Calculated properties

## Co₂GeHfSi in I4mm, 1/1 superlattice
GGA-PBEsol results
volume per atom: 13.5 A^3/atom

## AlBiCsH in P3m1
HLE16 results
remark: doubtful
mean electronic dielectric constant ε∞: 8.482
isotropically averaged refractive index n(λ → ∞): 2.912

## NbPt₂Se₆TaTe₂ in P3m1, 1/1 superlattice
LAK results
calculated band gap: 0.00 eV

## AlAuSn in P4₂/mmc, 1/1 superlattice
vdW-DF3-opt2 results
calculated band gap: 0.00 eV